Simulation summary

We ran MACE-MPA-0 (machine-learned potential) on TaNbSi (P3m1) and found that its softest optical mode frequency at q = 0 (negative if unstable) is 94.87 cm⁻¹. When HfZrCN (P3m1) (on the lattice of HfNbCN) is calculated with PBEsol, the in-plane ρ0 × λ (⊥ c) is 20.40 10⁻¹⁶ Ω m² and the (ρλ)_c is 7.682 10⁻¹⁶ Ω m². When rock salt MgSe (Fm3̄m) is calculated with GW (G0W0 from PBE), the calculated bandgap is 2.97 eV. Experiment gives MgSe (zinc blende, F-43m) a band gap of 4.05 eV (300 K). We ran GLLB-SC on rutile MgF2 (P42/mnm) (at 4 GPa) and found that its harmonic mean of the directional hole effective masses is 4.284 m_0.